Simulation summary

La2Sn2O7 (space group Fd-3m)
functional: HSE06
computed band gap: 4.48 eV
measured: optical gap = 3.93 eV (cubic, hydrothermal powder, 13 nm crystallites, from absorption edge, UV-vis diffuse reflectance)